When Cs₂NaAlBr₆ (Fm3̄m) is calculated with PBEsol (remark: without LO-TO splitting), the highest Γ-point phonon frequency is 287 cm^-1. We ran r2SCAN on wurtzite BeTe and found that its volume per atom is 22.7 A^3/atom.